Computed values

Formula; Case; Theory; Remark; Indium-115 quadrupolar coupling C_Q [MHz]; Quadrupolar asymmetry parameter η_Q
InGaZnO₄ (amorphous, low density, 5.53 g/cm³); "In atom (bonded to 5 O; 3.68 Å from the defect) at interstitial H (charge -1; as H on metal; nearest metals Zn at 1.8 Å, In at 1.9 Å, Zn at 2.5 Å, Ga at 2.8 Å and In at 3.1 Å)"; r2SCAN; "such values missed their lab check, which had only other elements; a learned potential made the glass; usually not the lowest form at this charge; the sign means little, as η is near 1"; -121; 0.99